Hf2TiTe3H6 [Cm]
functional: PET-MAD-S 1.6 (machine-learned potential)
formation energy per atom: -0.51 eV/atom

Cs2GeCl5Br [I4mm], +1.6% uniaxial strain along [110], other dimensions held
functional: GGA-PBEsol
remark: without LO-TO splitting
maximum zone-center phonon frequency (no LO-TO splitting): 296 cm⁻¹